First-principles data

[vdW-DF3-opt1] LiAg2NbSeS3 in Cm: ΔE_mix vs. P-42m LiAg2NbSe4 and P-42m LiAg2NbS4 = -2.333 meV per atom